PBE0-D3(BJ)/SMD//B3LYP-D4 with no outer waters predicts that the solution-phase exchange [TeO(OH)5]⁻ + C2H4O2 ⇄ [TeO(C2H3O2)(OH)4]⁻ + H2O (solvent: water) (ligand, in any protonation state: acetate) (remark: not checked against measurements, and ωB97M-V/SMD's mean absolute error on binding constants is 8.1 log units) has a logarithmic equilibrium constant log K at 25 °C of -0.3.